DFT results

stannite Cu2MnSnSe4 (I-42m) by RPBE (remark: doubtful: it includes the strain energy of another functional's geometry) → enthalpy of formation -0.27 eV per atom
KIO3 (P1) by r2SCAN (remark: doubtful) → enthalpy of formation -1.11 eV per atom; vs experimental value: formation enthalpy = -501 kJ/mol, or -1.04 eV/atom (298 K)
KBi2 (Fd-3m) by PET-OMat-S (machine-learned potential) → enthalpy of formation -0.31 eV per atom
Nb2CuAl (Pmmm) by r2SCAN → enthalpy of formation -0.16 eV per atom